Calculations on Ca(HSO4)2·H2O (C2) with r2SCAN+rVV10 yield a formation energy of -1.66 eV per atom.

Calculations on ZrNi3B2 (P-62m) with DFT (PBE) yield a formation energy of -0.46 eV per atom.